{"compound": "Ba4ClFN4", "space_group": "C2", "method": "hybrid DFT (HSE06)", "remark": "doubtful: it includes the strain energy of another functional's geometry", "mixing enthalpy with respect to C2/c Ba2N2F and C2/c Ba2N2Cl [meV/atom]": 19.70}